Calculated properties

[rSCAN] Zr₆C₅ [C2/m]: density of states within about 0.4 eV of the Fermi energy = 0.253 states/eV per atom
[LDA] rock-salt CoO [Fm3̄m], constrained to the FeO lattice: total magnetic moment per atom = 1.49 μB/atom